* PbGa2O4 in Ama2, neutral O vacancy: DFT-HSE06 total magnetic moment difference (cell with one vacancy minus perfect cell) 0.00 Bohr magnetons
* Mg3 Mn1 Te4 in Pmn21, neutral Mn monovacancy (V_Mn): r²SCAN+rVV10 total magnetic moment difference (cell with one vacancy minus perfect cell) 3.02 Bohr magnetons
* TiSnS2 in R-3m, neutral Sn vacancy: DFT-r2SCAN total magnetic moment difference (cell with one vacancy minus perfect cell) 0.00 Bohr magnetons
* Ag1 Cs1 Te2 in C2/m, neutral Ag monovacancy (V_Ag): DFT-r2SCAN total magnetic moment difference (cell with one vacancy minus perfect cell) 0.00 Bohr magnetons